MoIr2Al8 (space group Immm); DFT-r2SCAN; minimum Ir–Al interatomic distance 2.59 Å; minimum Mo–Al interatomic distance 2.61 Å